Formula; Space group; Case; Functional; Remark; Result
rutile GeO2; -; N_O, total magnetic moment 0 μB for q = +3 and 1 μB for q = +2; DD-r2SCAN; "it has rearranged away from the named sites; one charge is never the lowest (negative U); the same atoms are lower as another defect; a lower electronic state was found; one vibration describes it poorly; from an extrapolated curve; such values missed their lab check"; S (q = +2, from the q = +3 geometry) 120
monoclinic ZrO2; P21/c; Be on Zr's site, net spin 0 μB at charge 0 and 1 μB at charge -1, in a metastable form at charge -1; HISS; "it has rearranged away from the named sites; the same atoms are lower as another defect; a lower electronic state was found; one charge is never the lowest (negative U); one vibration describes it poorly; from an extrapolated curve; such values missed their lab check"; S (q = -1, from the q = 0 geometry) 98